Ba4SrGaAl5 [P-6m2], neutral Ba vacancy (14-fold site), 33-atom cell by r²SCAN+D4 -> density of states within about 0.4 eV of the Fermi level 0.689 states/eV per atom
rock-salt GaAs [Fm-3m] by DFT (r2SCAN) -> density of states within about 0.4 eV of the Fermi level 0.464 states/eV per atom
La₂GaN₃ [C2/c], Zn_Ga defect, 1/4 substitution by DFT (r2SCAN) -> lattice constant a 5.696 Å, lattice constant b 10.99 Å, lattice constant c 11.97 Å, mean distance from the doped site to its 4 nearest neighbours 2.016 Å, change in volume per atom -0.032 %
Ni₃In [Pm3̄m], (311) face, slab thickness = 5.6 Å by DFT (r2SCAN) (remark: doubtful) -> surface energy 1.8 J/m²
Cs₂LiCoC₆N₆ [Fm3̄m], neutral Cᵢ defect, supercell size: 32 atoms by DFT (r2SCAN) -> calculated widest gap near the Fermi level 2.517 eV, calculated gap between filled and empty levels 2.517 eV
ilmenite-type nickel titanate, Sc_Ti defect, 1/8 substitution by DFT (PBEsol) (remark: not the ground state) -> substitution energy 0.4 eV
GeGa2O4 [Ama2], Al substituting for Ga, 1 in 12 by DD-r²SCANH -> calculated widest gap near the Fermi level 5.964 eV, calculated gap between filled and empty levels 5.964 eV
AgPb2ClBr4 [C2/m], In substituting for Pb, 1 in 6 by DFT (r2SCAN) -> calculated widest gap near the Fermi level 1.260 eV, calculated gap between filled and empty levels 0.452 eV
silver gallium telluride [R3m], S_Te defect (next to 1 Ag and 3 Ga), 1/14 substitution by DFT (LDA) -> substitution energy -0.2 eV
KGeTe₃ [P1̄] by DFT (PBEsol) -> calculated widest gap near the Fermi level 0.596 eV, calculated gap between filled and empty levels 0.596 eV
Pb3Zr2TiO9 [P3m1], neutral O vacancy (next to 1 Ti and 1 Zr), 30-atom cell by SCAN0 (remark: doubtful) -> calculated widest gap near the Fermi level 2.048 eV
Ag₂Cu₃Al [P2/m] by r²SCAN+SOC -> density of states within about 0.2 eV of the Fermi level 0.262 states/eV per atom